First-principles data

When MgNb5Sb2 (P-4m2) (spin-orbit: if heavy) is calculated with Eliashberg theory (on r²SCAN's linear response, with PBEsol's spin-orbit correction), the Tc from the isotropic Eliashberg equations using r2SCAN with any SOC correction applied is 9.2 K, the anisotropic Migdal–Eliashberg critical temperature Tc (r²SCAN, SOC-corrected where applicable) is 9.7 K, the dimensionless e-ph coupling constant is 0.94, the electron-phonon-coupling-weighted log-average phonon energy is 15.0 meV, the r2SCAN electronic specific heat coefficient γ, including any spin-orbit correction is 26.24 mJ/(mol K²) and the clean-limit London penetration depth (r2SCAN, with any spin-orbit correction) is 96 nm. When Al1 Cd1 Sb1 Se1 (R3m) is calculated with r²SCAN+rVV10, the B0 is 55 GPa. When Rb2Hg7S8 (P-3m1) is calculated with r²SCAN+rVV10, the enthalpy of formation is -0.43 eV per atom. When LaGaTeO6 (P312) (temperature: 300) is calculated with DFT-r2SCAN, the maximum directional lattice thermal conductivity at 300 K from the Boltzmann transport equation with r2SCAN is 7.53 W/m-K, the direction-averaged phonon thermal conductivity of the isotopically pure crystal at 300 K from the Boltzmann transport equation with r2SCAN is 7.21 W/m-K, the 4-phonon to total scattering rate ratio for heat-carrying modes (phonon BTE, r2SCAN, 300 K) is 4.0 %, the phonon mean free path at 50% cumulative lattice thermal conductivity at 300 K (BTE, r2SCAN) is 28.8 nm, the lattice thermal conductivity along the a axis at 300 K from the Boltzmann transport equation with r2SCAN is 7.53 W/m-K and the κL along b at 300 K (r2SCAN, phonon BTE) is 7.53 W/m-K. When Cl12 Mn1 V5 (C2/m) is calculated with Boltzmann equation in r²SCAN+U+rVV10, the r2SCAN+U BTE mode-averaged phonon linewidth normalized by frequency at 300 K is 1.10 %. We ran DFT-r2SCAN on CsBaCrN3 (Cmce) and found that its calculated VBM–CBM gap is 1.08 eV. We ran DFT-HSE06 on Cu2 Si1 Te3 (Cmc2_1) and found that its enthalpy of formation is -0.19 eV per atom. We ran Boltzmann equation in r²SCAN+rVV10 on Cs2CdGeTe4 (Pca21) (temperature: 300) and found that its r2SCAN+vdW average phonon linewidth-to-frequency ratio at 300 K is 6.5 % and its off-diagonal share of the phonon thermal conductivity at 300 K (r2SCAN including dispersion interactions) is 68 %. We ran r²SCAN+rVV10 on Cu3 Se2 Tl1 (C2/m) and found that its G is 19 GPa and its elastic modulus is 50 GPa. We ran r²SCAN+rVV10 on Na3TaO4 (P2/c) and found that its enthalpy of formation is -2.55 eV per atom. We ran DFT-r2SCAN on S2 Si1 Zr2 (P4/nmm) (spin-orbit: if heavy) and found that its ρph(300 K) along the most conductive axis is 25.17 uOhm cm, its ratio of the largest to the smallest principal resistivity is 64.41, its electrical resistivity due to phonon scattering at 77 K in the Ziman approximation, using r2SCAN with any correction for spin-orbit interaction is 6.08 uOhm cm, its phonon-limited TCR at 300 K (r2SCAN, including any SOC correction) is 0.365 % per K, its electron transport relaxation time τtr at 300 K (Drude model, r2SCAN, incl. any SOC correction) is 6.6 fs and its plasma energy ħω_p calculated with r2SCAN, including any SOC shift is 4.46 eV. We ran Boltzmann equation in PET-MAD, on a structure that the potential relaxed and DFT didn't on beryllium aluminum oxide (Fd-3m) (temperature: 300) and found that its average κL at 300 K (MLIP, BTE) is 41.67 W/m-K, its maximum directional lattice thermal conductivity κ_lat at T = 300 K (BTE with MLIP force constants) is 41.67 W/m-K, its min. principal κL (300 K, BTE, MLIP) is 41.67 W/m-K, its max/min LTC anisotropy at 300 K (MLIP-BTE) is 1.00, its isotopically pure mean κL at 300 K (MLIP, BTE) is 41.77 W/m-K and its MLIP-predicted mean relative line width of the phonon modes at 300 K from the Peierls-Boltzmann equation is 0.49 %. In the lab, BeAl2O4 (Pnma) shows a thermal conductivity of 23 W/(m K) (single crystal, undoped).